Simulation summary

According to PBEsol, Mn2Pt10AsP (I4/mmm) has a magnetic moment per atom of 0.64 μB/atom.